First-principles data

Formula & Space group & System & Functional & Ionization energy [eV] \\
\hline
vacancy-ordered double perovskite Cs2TeCl6 & Fm-3m & (111) surface, 6.0 Å film & PBEsol+D3 & 6.2 \\
As3 Ga2 In1 & I-4m2 & (100) face, 4.2 Å thin film & r2SCAN & 5.3 \\